DFT results

YMg(100)/LaGa2(10-12) interface by r2SCAN+rVV10 => work per unit area to separate the interface into two free surfaces 2.34 J/m², shortest nearest-neighbour distance across the interface 2.81 Å, ΔΦ (YMg relative to LaGa2) -1.09 eV
TaB2(0001)/Ta2C(0001) interface by r2SCAN+rVV10 => work per unit area to separate the interface into two free surfaces 6.75 J/m², shortest nearest-neighbour distance across the interface 3.01 Å, ΔΦ (TaB2 relative to Ta2C) -0.147 eV
Fm-3m NaI(100) on P4/nmm BaHI(001) by r2SCAN+rVV10 => work per unit area to separate the interface into two free surfaces 0.361 J/m², shortest nearest-neighbour distance across the interface 3.05 Å, dipole-induced potential shift at the interface -0.754 eV
Pt(001) on ZrO2(100) (polar orthorhombic hafnia structure) by r2SCAN+rVV10 (remark: this method failed a lab check: a work of adhesion's change between two substrates) => reversible work per unit area to separate the interface into two free surfaces 1.43 J/m², adhesion energy Wad (capped at twice the metal's surface energy) 1.43 J/m², Young's contact angle 115 deg